First-principles data

r2SCAN molecular dynamics predicts that the recoil ejection of Ga from the surface of clean β-Ga2O3 (010) surface after reconstruction (kick 50° from the outward normal at a random open azimuth to the Ga atom, which has 4 Ga-O bonds to the surface and lies 0.29 Å below the highest atom, 1.37 nm² cell at 0 K, one trajectory after a recoil of 20.55 eV) has a rise of the Ga (at 11.1 fs) of 0.52 Å, a rise of the Ga (at 23.45 fs) of 1.06 Å, a rise of the Ga (at 35.25 fs) of 1.51 Å, a rise of the Ga (at 49.18 fs) of 2.01 Å, a rise of the Ga (at 65.44 fs) of 2.55 Å and a rise of the Ga (at 80.62 fs) of 3.01 Å.